First-principles data

Compound, Space group, Theory, Result
Ba₂Sb₃, Immm, r2SCAN+rVV10, σ_abs/V for a small spherical nanoparticle in water at λ = 400–700 nm 13 μm²/μm³; σ_abs/V for a small spherical nanoparticle in water at λ = 700–1350 nm 3.5 μm²/μm³
Ca2YRuO6, Pc, DFT (r2SCAN), minimum Ru–O interatomic distance 1.94 Å; minimum Ca–O interatomic distance 2.23 Å; minimum Y–O interatomic distance 2.24 Å
TiTaZn₂, P4/mmm, DFT (r2SCAN), magnitude of the Ti spin magnetic moment with spin-orbit coupling 0.74 Bohr magnetons; total spin magnetic moment with spin-orbit coupling 0.88 μB per formula unit
RuTa3S6, P6322, DFT (r2SCAN), elastic stiffness C11 250 GPa; elastic stiffness C12 70.5 GPa; elastic stiffness C13 61.7 GPa; elastic stiffness C33 204 GPa; elastic stiffness C44 94.5 GPa
NbW₄Cr, P4/mmm, DFT (r2SCAN), ε2 at 3 eV excluding the intraband (Drude) term 19; ε2 at 5 eV excluding the intraband (Drude) term 22
Lu2FeGa8, P4/mmm, DFT (r2SCAN), N(EF) 0.32 per eV per atom
SrZnGa, Imm2, DFT (r2SCAN), reflectance at 450 nm 53 %; reflectance at 550 nm 60 %; reflectance at 633 nm 59 %; reflectance at 650 nm 58 %
YGa2Ge2, P-3m1, DFT (r2SCAN), main component Vzz of the EFG tensor at Ge -3.83 ×10²¹ V/m²; Ge-site field-gradient asymmetry parameter 0.00; size of the Ge NMR quadrupolar coupling CQ 18.1 MHz; max. NQR freq. (Ge) 3.02 MHz